At the HSE06 ΔSCF on r²SCAN geometries level, an Oᵢ-Si_Y pair in cubic Y₂O₃ (Ia-3, #206) (charge -1, on the Y site with 6 O at 2.25 to 2.33 Å, atom: Y with 7 O at 2.23 to 2.77 Å, 2.3 Å from the defect) (remark: such values missed their lab check, which had only other elements) shows an Y 3d XPS chemical shift vs. the equivalent site in the defect-free crystal of 0.10 eV and an Y 3d BE shift referenced to the mean over Y sites in the pristine host of 0.07 eV.
According to r²SCAN ΔSCF on HSE06 geometries, a Y atom (bonded to 5 O at 2.14 to 2.32 Å; 2.1 Å into the amorphous Y2O3 from the interface) in a stack of amorphous Y₂O₃ on an amorphous SiO₂ substrate (remark: atoms' shifts narrowly missed their lab check; one small model of the interface) has an Y 3d binding energy shift relative to the average inside the amorphous Y₂O₃ of 0.49 eV.